Calculated properties

| crystal | symmetry | method | remark | energy given off on taking up O2 [eV per molecule] |
|---|---|---|---|---|
| N3I (iodine azide) | P21/m, monoclinic | DFT (r2SCAN) | the crystal is unstable | 3.08 |